{"compound": "a-SiO2 slab with 4.1 surface OH per nm²", "system": "bis(2,4-dimethylpentadienyl)ruthenium adsorbed on a full inhibitor layer of acetic acid (bound by AcOH + OH* → C2H3O2* + H2O; 3.4 per nm²), 1.45 nm² surface unit cell, gas-phase pressure of 10 Pa", "method": "transition-state theory on optB88-vdW//r2SCAN+rVV10", "remark": "not checked against measurements; one patch of a glass that a learned potential made; the slab has a lower form; with estimated vibrations", "lg θeq for molecular adsorption at 250 °C, with no reactions considered": -6.1}
{"compound": "β-Si3N4(0001) with 6.0 OH and 6.0 NH per nm²", "system": "(1,3-cyclohexadiene)(p-cymene)ruthenium adsorbed, 1.50 nm² cell, gas at 10 Pa", "method": "transition-state theory on HSE06-D3(BJ)//r2SCAN+rVV10", "remark": "not checked against measurements; the slab has a lower form", "lg θeq for molecular adsorption at 250 °C, with no reactions considered": -6.8}
{"compound": "bare Ru(0001)", "system": "tricarbonyl(1,3-cyclohexadiene)ruthenium adsorbed on a full inhibitor layer of trimethoxy(propyl)silane (bound by Si(nPr)(OMe)3 → SiC6H15O3* + ½ H2; 1.9 per nm²), less one molecule per cell,, 1.57 nm² cell, gas at 10 Pa", "method": "transition-state theory on optB88-vdW//r2SCAN+rVV10", "remark": "not checked against measurements; with estimated vibrations", "lg θeq for molecular adsorption at 250 °C, with no reactions considered": -3.5}
{"compound": "TiN(100) (clean surface)", "system": "bis(tert-butylimido)bis(dimethylamido)molybdenum adsorbed on a full inhibitor layer of butylphosphonic acid (bound by BuPO3H2 → PC4H10O3* + ½ H2; 5.6 per nm²), less one molecule per cell,, 1.78 nm² surface unit cell, gas-phase pressure of 10 Pa", "method": "transition-state theory on rev-vdW-DF2//r2SCAN+rVV10", "remark": "not checked against measurements; with estimated vibrations", "lg θeq for molecular adsorption at 250 °C, with no reactions considered": -10.5}
{"compound": "pristine W(110)", "system": "benzoic acid adsorbed, 1.13 nm² surface unit cell, gas-phase pressure of 10 Pa", "method": "transition-state theory on optB88-vdW//r2SCAN+rVV10", "remark": "not checked against measurements", "lg θeq for molecular adsorption at 250 °C, with no reactions considered": 0.0}
{"compound": "a-Al2O3 slab with 7.2 surface OH per nm²", "system": "tetrakis(dimethylamido)hafnium adsorbed on a full inhibitor layer of acetylacetone (enol) (bound by Hacac + OH* → C5H7O2* + H2O; 3.6 per nm²), less one molecule per cell,, 1.11 nm² surface unit cell, gas-phase pressure of 10 Pa", "method": "transition-state theory on HSE06-D3(BJ)//r2SCAN+rVV10", "remark": "not checked against measurements; one patch of a glass that a learned potential made; the slab has a lower form; with estimated vibrations", "lg θeq for molecular adsorption at 250 °C, with no reactions considered": -8.5}
{"compound": "a-HfO2 slab with 6.7 surface OH per nm²", "system": "H2O adsorbed on a full inhibitor layer of methoxytrimethylsilane (bound by SiMe3(OMe) + H* → SiC3H9* + CH4O; 2.5 per nm²), 1.19 nm² surface unit cell, gas-phase pressure of 10 Pa", "method": "transition-state theory on ωB97M-V//r2SCAN+rVV10", "remark": "r2SCAN+rVV10 missed its lab check on layers' densities and losses; one patch of a glass that a learned potential made", "lg θeq for molecular adsorption at 250 °C, with no reactions considered": -3.0}